RPBE predicts that W substituting for Al at the coincidence interface of Al3Sc(111) with Ru(0001) (one solute atom per 0.87 nm², matched at 3:13 surface cells, rotated by 16.1°, Ru strained by 2.7% and 2.7%) (remark: not checked against measurements; an idealized interface, with no sites tried inside the Ru) has a segregation energy from a substitutional site in bulk Al3Sc (negative if bound) (most stable site) of -0.12 eV. RPBE predicts that the P_Sc substitutional defect at the Al3Sc(111)/Ti(0001) coincidence-lattice interface (1 solute per 0.87 nm², 1:4 surface unit cell match, twist angle 0°, Ti strain -1.6% and -1.6%) (remark: not checked against measurements; an idealized interface, with no sites tried inside the Ti) has a segregation energy from a substitutional site in bulk Al3Sc (negative if bound) (most stable site) of -1.88 eV. RPBE gives Mn substituting for Sc at the coincidence interface of Al3Sc(111) with N-terminated TiN(111) (area per solute 0.87 nm², supercell with 1:4 surface cells, rotation angle 0°, in-plane strains in TiN of -3.4% and -3.4%) (remark: not checked against measurements; an idealized interface, with no sites tried inside the TiN) a segregation energy from a substitutional site in bulk Al3Sc (negative if bound) (most stable site) of -0.22 eV. r²SCAN predicts that Mn replacing Al at the coincidence heterointerface of Al3Sc(111) and the Ta-terminated (0001) face of WC-prototype TaN (area per solute 0.87 nm², supercell with 1:4 surface cells, rotation angle 0°, in-plane strains in TaN of -1.6% and -1.6%) (remark: not checked against measurements; an idealized interface, with no sites tried inside the TaN) has a segregation energy from a substitutional site in bulk Al3Sc (negative if bound) (most stable site) of 0.29 eV.